DFT results

r²SCAN+rVV10+SOC gives a neutral Ti vacancy (site 1 of 2) in Ti2PdSi2 in C2/m (30-atom cell, from the pure elements) (remark: doubtful: it includes the strain energy of another functional's geometry) a defect formation energy of 2.83 eV.
TM gives the point defect Ga(In) in LaPd9In2 in P4/mmm (on 1 of 4 sublattice sites) (remark: doubtful: it includes the strain energy of another functional's geometry) a substitution energy E_sub of 0.05 eV.